Computed values

Ag single atom on pristine GaS monolayer, free-standing, at the energy maximum along the penetration reaction coordinate
functional: r2SCAN+rVV10
vertical distance from the sheet midplane: 1.66 Å
net Bader charge of Ag: 0.24 e
Hirshfeld-partitioned spin magnetization on Ag: 0.06 Bohr magnetons
net spin moment: 1 Bohr magnetons
shortest Ag-S distance: 2.33 Å
shortest Ag-Ga distance: 2.41 Å

one Mo atom on free-standing monolayer 1H-WS2 with a vacancy of one W and all its six S neighbours, at the transition state for passing through
functional: r2SCAN+rVV10
vertical distance from the sheet midplane: 0.40 Å
net Bader charge of Mo: 0.49 e
Hirshfeld-partitioned spin magnetization on Mo: 2.10 Bohr magnetons
net spin moment: 0 Bohr magnetons
shortest Mo-W distance: 2.89 Å
deformation energy of the sheet: 1.30 eV

one Co atom on suspended single-layer 1H-MoSe2 with a vacancy cluster of one Mo plus its six nearest-neighbour Se atoms, as adsorbed
functional: r2SCAN+rVV10
remark: this method missed its lab check
vertical distance from the sheet midplane: 0.72 Å

single Bi adatom on suspended single-layer 1H-MoS2 in which one vertical S pair is replaced by O, at the energy maximum along the penetration reaction coordinate
functional: r2SCAN+rVV10
vertical distance from the sheet midplane: 0.39 Å
net Bader charge of Bi: 0.70 e
Hirshfeld-partitioned spin magnetization on Bi: 0.03 Bohr magnetons
net spin moment: 1 Bohr magnetons
shortest Bi-S distance: 2.44 Å
shortest Bi-Mo distance: 2.53 Å

one Sb adatom on free-standing monolayer h-BN with a four-atom hole (one N and its three neighbours) whose 6 rim atoms are replaced by O, at the energy maximum along the penetration reaction coordinate
functional: r2SCAN+rVV10
vertical distance from the sheet midplane: 0.00 Å
net Bader charge of Sb: 0.11 e
Hirshfeld-partitioned spin magnetization on Sb: 0.65 Bohr magnetons
net spin moment: 1 Bohr magnetons
shortest Sb-O distance: 2.61 Å
shortest Sb-B distance: 2.99 Å

one Ta atom on free-standing monolayer 1H-MoTe2 with two Te vacancies, one in each face and as close as they can be, at the transition state for passing through
functional: r2SCAN+rVV10
vertical distance from the sheet midplane: 1.50 Å
net Bader charge of Ta: 0.84 e
Hirshfeld-partitioned spin magnetization on Ta: 0.02 Bohr magnetons
net spin moment: 1 Bohr magnetons
shortest Ta-Mo distance: 2.44 Å
shortest Ta-Te distance: 2.75 Å

one Ta atom on defect-free freestanding single-layer 1T-PtS2, as adsorbed
functional: r2SCAN+rVV10
remark: this method missed its lab check
vertical distance from the sheet midplane: 0.36 Å

single Nb adatom on suspended graphene containing a triple vacancy, as adsorbed
functional: r2SCAN+rVV10
remark: this method missed its lab check
vertical distance from the sheet midplane: 0.12 Å

single Cu atom on freestanding pristine monolayer MoS2 in the 1H phase, as adsorbed
functional: r2SCAN+rVV10
remark: this method missed its lab check
vertical distance from the sheet midplane: 2.74 Å

one K atom on free-standing pristine monolayer 1H-WS2, where it lands
functional: r2SCAN+rVV10
remark: this method missed its lab check
vertical distance from the sheet midplane: 4.04 Å

one Sn atom on free-standing monolayer 1H-MoSe2 with a vacancy of one Mo and all its six Se neighbours, where it lands
functional: r2SCAN+rVV10
remark: this method missed its lab check
vertical distance from the sheet midplane: 0.01 Å

one Pd atom on a free-standing 1H-TaS2 sheet with an isolated Ta vacancy, at the energy maximum along the penetration reaction coordinate
functional: rev-vdW-DF2
vertical distance from the sheet midplane: 1.34 Å
net Bader charge of Pd: 0.15 e
Hirshfeld-partitioned spin magnetization on Pd: 0.00 Bohr magnetons
net spin moment: 0 Bohr magnetons
shortest Pd-S distance: 2.27 Å
shortest Pd-Ta distance: 3.08 Å

Ta single atom on free-standing 1H-phase MoS2 monolayer with one Nb dopant occupying one Mo site, at the site of strongest binding
functional: r2SCAN+rVV10
remark: a lower state that displaces an atom of the sheet isn't counted
vertical distance from the sheet midplane: 1.78 Å
net Bader charge of Ta: 1.37 e
Hirshfeld-partitioned spin magnetization on Ta: 0.00 Bohr magnetons
net spin moment: 0 Bohr magnetons
shortest Ta-S distance: 2.29 Å
shortest Ta-Mo distance: 2.40 Å

single Fe atom on freestanding 1T-PtS2 monolayer with two S vacancies at nearest sites on opposite faces, as adsorbed
functional: r2SCAN+rVV10
remark: this method missed its lab check
vertical distance from the sheet midplane: 1.33 Å

lone sodium adatom on suspended monolayer graphene with a carbon monovacancy, as adsorbed
functional: r2SCAN+rVV10
remark: this method missed its lab check
vertical distance from the sheet midplane: 2.16 Å

one W atom on defect-free freestanding single-layer 1T-PtS2, as adsorbed
functional: r2SCAN+rVV10
remark: this method missed its lab check
vertical distance from the sheet midplane: 0.52 Å

one Ir adatom on freestanding intact graphene with the in-plane lattice expanded by 6% biaxially, as adsorbed
functional: r2SCAN+rVV10
remark: this method missed its lab check
vertical distance from the sheet midplane: 1.95 Å

one Co atom on free-standing graphene with a divacancy whose 4 rim atoms are replaced by N, where it lands
functional: r2SCAN+rVV10
remark: this method missed its lab check
vertical distance from the sheet midplane: 0.00 Å

Cs single atom on freestanding graphene with a V6 hole (one C6 ring removed) edged by 6 substitutional N atoms, as adsorbed
functional: r2SCAN+rVV10
remark: this method missed its lab check
vertical distance from the sheet midplane: 1.21 Å

isolated Ag atom on suspended defect-free single-layer h-BN, strained 2% biaxially in tension, as adsorbed
functional: r2SCAN+rVV10
remark: this method missed its lab check
vertical distance from the sheet midplane: 2.69 Å

single Bi atom on free-standing graphene with an N-doped divacancy (4 rim C atoms replaced by N), at the energy maximum along the penetration reaction coordinate
functional: r2SCAN+rVV10
vertical distance from the sheet midplane: 0.00 Å
net Bader charge of Bi: 1.30 e
Hirshfeld-partitioned spin magnetization on Bi: 0.72 Bohr magnetons
net spin moment: 1 Bohr magnetons
shortest Bi-N distance: 2.21 Å
deformation energy of the sheet: 2.62 eV

one V atom on free-standing monolayer 1H-NbS2 with two S vacancies, one in each face and as close as they can be, where it lands
functional: rev-vdW-DF2
remark: the same calculation in r2SCAN+rVV10 missed its lab check
vertical distance from the sheet midplane: 1.91 Å

one Ar atom on free-standing pristine monolayer 1H-WS2, at the transition state for passing through
functional: r2SCAN+rVV10
distance d from the membrane midplane: 0.00 Å
net Bader charge of argon: -0.17 e
closest Ar···W contact distance between guest and sheet: 2.24 Å
pore expansion (mean in-plane displacement of the nearest atoms away from the guest): 0.41 Å
maximal single-atom displacement in the host sheet: 0.41 Å
sheet deformation energy: 5.60 eV

one S atom on free-standing pristine hexagonal bilayer SiO2, at its deepest site
functional: r2SCAN+rVV10
distance d from the membrane midplane: 0.00 Å
net Bader charge of sulfur: -0.06 e
magnetic moment in the PAW sphere of S: 1.09 μB
closest S···O contact distance between guest and sheet: 3.03 Å
closest S···Si contact distance between guest and sheet: 3.44 Å
maximal single-atom displacement in the host sheet: 0.04 Å

K single atom + V_Se(top) + V_Se(bottom), same column, in free-standing 1H-MoSe2 monolayer, as adsorbed
functional: r2SCAN+rVV10
remark: this method missed its lab check
vertical distance from the sheet midplane: 3.36 Å

single Ni atom on free-standing graphene with an N-doped divacancy (4 rim C atoms replaced by N), as adsorbed
functional: r2SCAN+rVV10
remark: this method missed its lab check
vertical distance from the sheet midplane: 0.01 Å

single Sn atom on freestanding pristine monolayer NbS2 in the 1H phase, as adsorbed
functional: rev-vdW-DF2
remark: the same calculation in r2SCAN+rVV10 missed its lab check
vertical distance from the sheet midplane: 3.27 Å

one Ni atom on free-standing monolayer h-BN with a single B vacancy whose 3 rim atoms are replaced by O, at the transition state for passing through
functional: r2SCAN+rVV10
remark: an electronic state is unsure
vertical distance from the sheet midplane: 0.00 Å
net Bader charge of Ni: 0.40 e
Hirshfeld-partitioned spin magnetization on Ni: 0.00 Bohr magnetons
net spin moment: 0 Bohr magnetons
shortest Ni-O distance: 1.82 Å
shortest Ni-B distance: 2.12 Å

one Ca atom on free-standing pristine monolayer 1H-WSe2, where it lands
functional: r2SCAN+rVV10
remark: this method missed its lab check
vertical distance from the sheet midplane: 3.78 Å

lone chromium (Cr) atom on free-standing monolayer h-BN with an isolated B vacancy, lattice stretched 6% in both in-plane directions, at the energy maximum along the penetration reaction coordinate
functional: r2SCAN+rVV10
vertical distance from the sheet midplane: 0.00 Å
net Bader charge of Cr: 1.51 e
Hirshfeld-partitioned spin magnetization on Cr: 2.86 Bohr magnetons
net spin moment: 3 Bohr magnetons
shortest Cr-N distance: 1.83 Å
deformation energy of the sheet: 0.43 eV

one argon atom on free-standing single-layer hexagonal BN containing a single boron vacancy, physisorbed configuration
functional: r2SCAN+rVV10
distance d from the membrane midplane: 3.09 Å
in-plane distance from the defect centre: 1.89 Å
net Bader charge of argon: 0.00 e
closest Ar···B contact distance between guest and sheet: 3.40 Å
closest Ar···N contact distance between guest and sheet: 3.51 Å
maximal single-atom displacement in the host sheet: 0.13 Å

one Ti atom adsorbed on 6% biaxially tensile-strained free-standing pristine monolayer 1H-WSe2, at the site of strongest binding
functional: r2SCAN+rVV10
vertical distance from the sheet midplane: 0.00 Å
net Bader charge of Ti: 1.42 e
Hirshfeld-partitioned spin magnetization on Ti: 0.16 Bohr magnetons
net spin moment: 0 Bohr magnetons
shortest Ti-Se distance: 2.54 Å
shortest Ti-W distance: 2.61 Å